Calculated properties

[RPA@r²SCAN] Mo4NbTi [P-3m1, trigonal]: heat of formation = -0.1 eV atom⁻¹
[SevenNet-l3i5 (machine-learned potential)] Al4Ni [R-3m, rhombohedral]: heat of formation = -0.2 eV atom⁻¹
[r²SCAN+rVV10] PtMnH6 [R-3, rhombohedral] (remark: doubtful: it includes the strain energy of another functional's geometry): heat of formation = 0.0 eV atom⁻¹
[HSE06+D3(BJ)] TaOI3 [C2/m]: heat of formation = -1.4 eV atom⁻¹
[r²SCAN+SOC] AlRh2Ba2 [R-3m, rhombohedral]: heat of formation = -0.5 eV atom⁻¹
[r²SCAN+D3(BJ)-ATM] PoTeCl2 [C2/m]: heat of formation = -0.5 eV atom⁻¹
[DFT (PBEsol)] Ca8N2Bi2TeSe [Amm2, orthorhombic]: heat of formation = -1.3 eV atom⁻¹
[DFT (PBEsol)] Fe2Ag2SeTe3 [C2, monoclinic] (remark: not the ground state): heat of formation = 0.1 eV atom⁻¹
[HSE06 hybrid DFT] CdBaLi2Sb2 [C2/m, monoclinic]: heat of formation = -0.8 eV atom⁻¹
[DFT-LDA] V6N2O [P-31m, trigonal]: heat of formation = -1.3 eV atom⁻¹
[optB88-vdW] MoWSiN [Pmm2, orthorhombic]: heat of formation = -0.2 eV atom⁻¹
[DFT-LDA] Ca4TeSeF4 [Cmmm, orthorhombic]: heat of formation = -3.2 eV atom⁻¹